Simulation summary

## CTe₁₄ (space group R-3m)
HSE06+D3 results
electron effective mass m*: 0.27 m0

## C₁₆H₁₁N₃ (space group P-1), at p = 3 GPa
HSE06+D3 results
remark: doubtful
electron effective mass m*: 4.09 m0